First-principles data

When the etch step *NH + HBr(g) → Br (held as an anion, near the surface but with no covalent bond to it) + *NH-H (HBr splitting its H-Br bond) on GaN(101̄0) with each topmost Ga capped by one NH₂ and each topmost N by one H (0.99 nm² surface cell) is calculated with RPBE//r2SCAN+rVV10 (remark: not checked against measurements; a barrierless path may exist; a higher saddle may lie on the way; a lower path may exist; the saddle covers only a later part of the step; the saddle covers only part of the step; the saddle may be that of another motion), the activation energy Ea of the reverse reaction from an intermediate is 2.25 eV.

When Ir on Al's site at the 1/2⟨110⟩ edge dislocation in Al (Fm-3m) (Burgers vector 1/2⟨110⟩, line along ⟨112⟩, glide plane (111), one defect per 9.8 Å of line) is calculated with DFT-PBEsol, the nearest-neighbor distance of Ir in the bulk is 2.76 Å and the Löwdin charge of Ir in the bulk is 0.28 e.

When oxygen interstitial in an asymmetric Σ27 CSL boundary of fcc iridium, misorientation angle 35.4°, boundary planes (1 4̄ 1)/(1̄1 4̄ 5) (number 112 of 123 candidate sites, most stable first, ranked by a machine-learned force field, solute areal density 1.06 nm⁻²) is calculated with r2SCAN + Landauer transport (remark: this method missed its lab check on pure metals' clean boundaries), the solute-induced increase in specific grain boundary resistance is 0.106 fΩ m², the AR is 0.728 fΩ m², the mean electron reflection probability for incidence from the (1 4̄ 1) grain is 60.1 %, the mean electron reflection probability for incidence from the (1̄1 4̄ 5) grain is 59.3 % and the specific Landauer conductance (per unit area) is 0.8200 ×10¹⁵ S/m².

When the protonolysis reaction TaBr₃Cl₂(g) + HCl(g) → TaBr₂Cl₃(g) + HBr(g) is calculated with ωB97M-V//ωB97X-D3(BJ) (remark: this method missed its lab check on activation energies), the enthalpy of the singlet transition state relative to the separated reactants at 298 K is 16.5 kJ mol⁻¹.

When a nearest-neighbor Ta_Hf–Y_Zr pair in ordered Hf₀.₅Zr₀.₅O₂ (Pc, No. 7) (polar orthorhombic phase, Hf and Zr in alternate (001) planes, charge +1, spin 1/2, about C1 symmetry, nucleus: Y with 8 O at 2.19 to 3.02 Å, part of the defect, 2.38 Å from the atom with the most spin) is calculated with DD-PBE0 on HSE06 geometries (remark: a lower, rearranged state exists; the isotropic part lacks core polarization), the ⁸⁹Y Fermi contact coupling a_iso is 1.30 MHz and the Y-89 axial HFCC b (A∥ = a_iso + 2b) is -0.55 MHz.

When Au_Zn in zincite (zinc oxide) (q = +1, with off-site relaxation of the gold atom) is calculated with DFT-PBEsol (remark: sensitive to a small gap between the defect's levels), the Au–O bond-stretching force constant k (2 closest O among the neighbours of Au and of its original site) is 14.1 eV/Å² and the stretching constant k(Au–O) for the 3rd–4th nearest O among atoms neighboring Au or its starting site is 1.6 eV/Å².

We ran r2SCAN on r2SCAN+rVV10 geometries on a surface Hf atom (bonded to 6 O, and to N of the adsorbate; 1.4 Å below the adsorbate-free surface's top heavy atom) beside intact adsorbed Ta(NMe2)5 on amorphous HfO₂ with 6.7 OH groups/nm² (coverage = 0.84/nm2) (remark: one small patch, and a learned potential made the glass; a bond of the surface opens) and found that its ground-state QTAIM charge of Hf is 2.65 e and its Bader atomic charge q(Hf) in the core-hole final state, hole charge counted is 2.77 e.

When the gas-phase ligand-exchange reaction HfI₄ + SiH₂Cl₂ → HfHI₃ + SiHCl₂I is calculated with PBE0-D3(BJ)//ωB97X-D3(BJ) (remark: not checked against measurements; the saddle lies below the separated products), the enthalpy of the singlet transition state relative to the separated reactants at 298 K is 85.9 kJ mol⁻¹.

When an O vacancy with added H near the interface of amorphous Al2O3 on β-Ga2O3(-201) (5.0 Å into the amorphous Al2O3 from interface 1) is calculated with DFT-HSE06 (remark: one site in one model; not checked against measurements), the energy required to remove the H atom to a free neutral atom at fixed defect charge +1 is 3.75 eV.

We ran r2SCAN+rVV10 on the band of the umbrella of CH3 bonded to C (mixed with the bend of CH bonded to two C and Ru; C-C stretch of CH bonded to two C and Ru; 2 modes per cell) at the reacting site before the step O-Ru(EtCp)* + N2H4 → O-Ru(NHNH2)* + EtCpH (earlier: Ru(EtCp)(dmpd) binds at O-H and loses dmpd as Hdmpd; dmpd = 2,4-dimethylpentadienyl) on α-cristobalite SiO₂(101) surface with 4.9 single silanol groups per nm² (cell area 1.6 nm²) (remark: such values missed their lab check in r2SCAN+rVV10) and found that its intensity-weighted harmonic frequency ΣI_iω_i/ΣI_i is 1396 cm⁻¹.

When the etch step *AsH2 + *AsH → *As + AsH3(g) (AsH3 forming from AsH2 and a neighbouring AsH; once the site has reacted with 3 HCl) on bare (110) surface of GaAs (1.35 nm² surface cell) is calculated with r2SCAN+rVV10 (remark: not checked against measurements; the initial surface may have a lower form; the product's form varies between like surfaces), the ΔE‡_rev (adsorbed products → TS) is 0.53 eV.

We ran DFT-r2SCAN on an O atom (neighbours Zn at 2.02 Å (which has 4 O), Zn at 2.05 Å (4 O), Zn at 2.07 Å (5 O), In at 2.11 Å (5 O); 2.41 Å from the defect) at an O vacancy with one H 4.0 Å away (charge 0; as H on metal; the missing O was bonded to 2 In and 2 Zn; the metals nearest to the vacant site are Ga at 1.8 Å, In at 2.0 Å, Zn at 2.1 Å, Zn at 2.8 Å and Zn at 3.3 Å) in amorphous In-Ga-Zn-O (In:Ga:Zn = 1:1:2) (remark: a learned potential made the glass; this form is never the stable one in HSE06) and found that its s-orbital spin population in the atom's PAW sphere is 0.003 electrons and its np↑ − np↓ within the atomic PAW sphere is 0.050 electrons.

When an O atom (bonded to 1 Ga and 2 Zn; 3.68 Å from the defect) at an O vacancy with one H 2.9 Å away (charge -1; as H on metal; the missing O was bonded to 4 Zn; the metals nearest to the vacant site are Zn at 1.1 Å, Zn at 1.6 Å, Zn at 2.2 Å, Zn at 3.2 Å and Zn at 3.3 Å) in amorphous In-Ga-Zn oxide (In:Ga:Zn = 1:1:4) is calculated with DFT-r2SCAN (remark: such values missed their lab check; a learned potential made the glass; metals trap two of the electrons, and in HSE06 such forms are almost never as stable as charge +1; includes a lasting rearrangement of the glass), the ¹⁷O quadrupole coupling constant (C_Q) is 5.13 MHz and the EFG asymmetry parameter η is 0.44.

When the reaction Si-CH3 + CH3OH → Si-OCH3 + CH4 of one molecule with one Si-CH3 bond in porous OSG (SiCOH) with CH3/Si = 2/3 (Si₂₇C₁₈O₄₅H₅₄ cell) (one site picked for a low-lying product, d(Si–C) = 1.85 Å, attacked Si bound to 3 O + 1 C, leaving C to 3 H + 1 Si, ∠Si–C–X = 111°, 111°, 112°) is calculated with r2SCAN+rVV10 (remark: not checked against measurements; the glass is a bond-switching model), the ΔE(free molecule + empty glass → pre-reaction complex) is -0.44 eV.

When the reaction Si-N + HCl → Si-Cl + H-N of one molecule with one Si-N bond in silicon-rich amorphous SiN:H containing 13 at.% hydrogen (modeled as Si₅₂N₅₆H₁₆) (at one 1.76 Å bond picked for a low transition state, with the attacked Si bonded to 3 N and 1 Si, and the leaving N to 3 Si at angles of 106° and 117° to the bond, before the molecule comes) is calculated with r2SCAN+rVV10 (remark: the glass is a bond-switching model), the atoms-in-molecules (AIM) charge on the Si undergoing attack is 2.43 e and the q_Bader(leaving N) is -2.28 e.

When the gas-phase ligand-exchange reaction PtF₆ + TiCl₄ → PtClF₅ + TiCl₃F is calculated with PBE0-D3(BJ)//ωB97X-D3(BJ) (remark: not checked against measurements; strong spin-orbit coupling is left out), the enthalpic barrier at 298 K from infinitely separated reactants along the triplet reaction path is -30.3 kJ mol⁻¹.

When the reaction OH* + HCOOH → O2CH* + H2O (surface group's replacement) on amorphous InGaZnO₄ with a surface OH density of 6.9 nm⁻² (1.16 nm² supercell) is calculated with r2SCAN+rVV10 (remark: one patch of a glass that a learned potential made), the E_HOMO − E_vac of the slab before the reaction step is -5.86 eV, the energy of the slab's lowest unoccupied state relative to the vacuum level before reaction is -3.99 eV, the top of the slab's occupied states referenced to vacuum after the step once any gaseous product has left is -5.68 eV and the energy of the slab's lowest unoccupied state relative to the vacuum level after reaction and removal of any gas-phase product is -3.86 eV.

We ran PBEsol on r2SCAN geometries on the Si primary knock-on atom (PKA) in SiC (silicon carbide) (P6₃mc, No. 186) (4H polytype, single trajectory of a 61.6 eV PKA on one of the inequivalent sites, coordinated by 4 C, 192-atom supercell at 0 K, recoil direction about 3° from [0001] and 3° from the direction to a bonded neighbor, impact parameter 0.1 Å with the C atom 1.9 Å ahead) (remark: not checked against measurements) and found that its max. PE over trajectory frames (perfect lattice taken as zero) is 43.21 eV.

When Br adsorbed on clean Mo(211), coverage 16.5 nm⁻² (0.97 nm² surface cell) is calculated with rev-vdW-DF2//r2SCAN+rVV10 (remark: a rebuilt layer, which a real surface needn't reach; r2SCAN+rVV10 missed its lab check on level shifts; r2SCAN+rVV10's magnetism here may be an artefact), the work function Φ is 5.53 eV and the work function change relative to the unmodified surface is 1.18 eV.

When Coᵢ in rutile germanium dioxide (P4₂/mnm, No. 136) is calculated with DFT-r2SCAN (remark: a lower state may be missing), the number of unpaired electrons (q = +3) is 0.0, the number of unpaired electrons (q = +2) is 1, the number of unpaired electrons (q = +1) is 2, the m_loc(Co), q = +2, PAW-sphere projection is 0.93 μ_B and the m_loc(Co), q = +1, PAW-sphere projection is 1.89 μ_B.

We ran PBEsol ΔSCF on r2SCAN+rVV10 geometries on a C atom (bonded to H and 2 C, and to Ru of the surface; C-C 1.43 to 1.46 Å, C-surface Ru 2.22 Å) of intact adsorbed Ru(acac)3 on clean Ru(0001) (coverage = 0.63/nm2) (remark: its lab check passed, but had no case like this; partly dissociated, with a bond stretched by over 18%) and found that its EB(C 1s) (EF = 0, calibrated to one experimental line) is 284.11 eV.

We ran r2SCAN+rVV10 on a free-standing (100) film of 6 cation layers cut from polar orthorhombic (Pca21) Hf0.5Zr0.5O2 (polar axis c, Hf and Zr in alternate planes, 1×2 cell, bare, doped with 2 Sc for Hf and 1 O vacancy per 51 Å² cell, dopants in the middle layers) (remark: not checked against measurements; the doped film is only metastable; the k-mesh can miss a band edge) and found that its ionisation potential at the surface with the higher vacuum level before doping is 7.58 eV, its ionization energy of the face with the lower pre-doping vacuum level is 7.63 eV, its EA, face with the higher undoped vacuum level is 3.58 eV, its EA at the face with the lower vacuum level prior to doping is 3.63 eV and its calculated band-gap energy (counting any surface states) is 4.00 eV.

We ran HSE06 on r2SCAN+rVV10 geometries on wurtzite ZnO with Ca on 25% of the cation sites ((0001) film at +1% biaxial strain, one quasi-random Zn36Ca12O48 cell, uniform polarization reversal through the layered hexagonal structure) and found that its calculated band-gap energy (at the transition state) is 3.45 eV.

We ran G0W0 from r2SCAN + r2SCAN relaxation energies on Ir_Ga in ordered Ga₀.₈₇₅Al₀.₁₂₅As (F4̄3m, No. 216) (ordered compound, not a random alloy, Wyckoff site 4a, 4 × As at d_avg = 2.46 Å) (remark: spin-orbit coupling matters here, and is left out; less sure for a partly filled d or f shell; a charge may not be stable; not converged with the cell's size; not checked against measurements) and found that its ε(+/2+) − Ev is 0.19 eV.